Computed values

When orthorhombic WBi intermetallic (space group Cmce, #64) is calculated with r2SCAN+rVV10, the ΔHf is 0.1 eV per atom.
When orthorhombic O5SiSnZn (space group Pnma, #62) is calculated with r2SCAN+rVV10, the mass per unit volume is 4.91 g/cc, the formation energy with respect to competing phases is 51 meV/atom and the cohesive energy is 5.28 eV per atom.
When rhombohedral C2Co3Cr6NiSi2 (space group R-3m, #166) is calculated with r²SCAN, the mass per unit volume is 7.05 g/cc, the formation energy with respect to competing phases is 15 meV/atom, the cohesive energy is 4.78 eV per atom and the electronic DOS g(EF) is 0.31 per eV per atom.
When cubic Mn6RuSn intermetallic (space group Fm-3m, #225) is calculated with r²SCAN (remark: the magnetic order is undecided), the net spin moment is 0.0 μB/atom.
When Cr7N (space group C2/m) is calculated with r²SCAN, the mass per unit volume is 6.32 g/cc, the formation energy with respect to competing phases is 121 meV/atom, the cohesive energy is 3.74 eV per atom and the electronic DOS g(EF) is 0.17 per eV per atom.
When rhombohedral MgFe2O4 (magnesium iron oxide) (space group R-3m, #166) (transition: Néel) is calculated with r2SCAN fit to orders, the Weiss temperature θ from a fit to spin-configuration energies is -1657 K.
We ran r²SCAN on orthorhombic Mn3Ga2Ge (manganese gallium germanide) (space group Amm2, #38) and found that its bulk elastic modulus is 77 GPa.
We ran r²SCAN on the monoclinic AgF24Hg6InO4Si4 (100) surface (space group C2, #5) and found that its ionization energy is 8.3 eV.
When orthorhombic BaInAlSi (barium indium aluminum silicide) (space group Pmn21, #31) is calculated with r²SCAN, the ΔHf is -0.4 eV per atom.
When tetragonal Y2Co2Se5 (yttrium cobalt selenide) (space group P-4m2, #115) is calculated with r2SCAN+rVV10, the largest local moment is 2.26 μ_B, the saturation magnetisation μ_0M_s is 0.00 T, the absolute value of the spin polarization at EF is 0.00 % and the ferromagnetic stabilization energy relative to the lowest competing magnetic order is -193 meV per magnetic atom.
We ran r²SCAN on Sr4Cr3O10 (space group I4/mmm) and found that its net spin moment is 0.0 μB/atom.
We ran HSE on tetragonal BO4V (space group I41/amd, #141) and found that its HSE06 Young's modulus is 465 GPa, its G_HSE06 is 189 GPa and its modulus of volume elasticity is 291 GPa.
We ran r²SCAN on monoclinic MnTa3V8N6 (manganese tantalum vanadium nitride) (space group Cm, #8) and found that its mass per unit volume is 8.99 g/cc, its cohesive energy is 6.15 eV per atom and its electronic DOS g(EF) is 0.442 per eV per atom.
When orthorhombic N2OTa2 (space group Pnma, #62) is calculated with r²SCAN, the ΔHf is -1.8 eV per atom.
When orthorhombic CoMgO4Si (space group Pnma, #62) is calculated with r2SCAN+U, the ΔHf is -2.6 eV per atom.
We ran r²SCAN on the cubic AlAsSiTe (100) surface (space group F-43m, #216) and found that its surface formation energy is 0.2 J m⁻².
When the (213) face of tetragonal PdAu intermetallic (space group I41/amd, #141) is calculated with r²SCAN, the work function Φ is 5.3 eV.
We ran r2SCANh on CrWO4 (space group C2/m) and found that its net spin moment is 0.0 μB/atom.
We ran PBEsol+DMFT at 600 K with U = 6.1 eV and a fixed double counting, paramagnetic on Lu2Co15Ru2 (space group R-3m) (u: 6.1, double counting: fixed, kelvin: 600) and found that its energy gap from paramagnetic DMFT is 0.0 eV, its DMFT mass enhancement is 1.90, its electronic specific heat coefficient γ per formula unit from dynamical mean-field theory is 224.2 mJ/(mol K²), its largest long-time local moment (z component, paramagnetic DMFT) is 0.70 μ_B and its largest equal-time local moment ⟨m_z²⟩^(1/2) from dynamical mean-field theory (DMFT) is 1.59 μ_B.
We ran r2SCAN+U on Sm2Cu3O6 (space group C2/m) and found that its bulk elastic modulus is 161 GPa.
When monoclinic Cu2VO3 (copper vanadium oxide) (space group C2/m, #12) is calculated with r2SCAN+U, the mass per unit volume is 5.57 g/cc, the formation energy with respect to competing phases is 42 meV/atom and the electronic DOS g(EF) is 0.26 per eV per atom.
When monoclinic Be4Ga2Ge3N10Si (space group P21, #4) is calculated with r2SCANh, the calculated smallest valence-to-conduction band separation at the same k-point is 4.85 eV, the mass per unit volume is 4.98 g/cc and the formation energy with respect to competing phases is 19 meV/atom.
When Rh3V2O10 (space group P42/mnm) (double counting: fixed, bands: r2scan, kelvin: 600) is calculated with r2SCAN+DMFT at 600 K with a fixed double counting, paramagnetic, the energy gap from paramagnetic DMFT is 0.0 eV, the DMFT mass enhancement is 1.30, the electronic specific heat coefficient γ per formula unit from dynamical mean-field theory is 20.7 mJ/(mol K²), the largest long-time local moment (z component, paramagnetic DMFT) is 0.30 μ_B and the largest equal-time local moment ⟨m_z²⟩^(1/2) from dynamical mean-field theory (DMFT) is 1.48 μ_B.
When trigonal AlF7Mn2Na6O3 (space group P3m1, #156) is calculated with r2SCAN+U, the ΔHf is -2.8 eV per atom.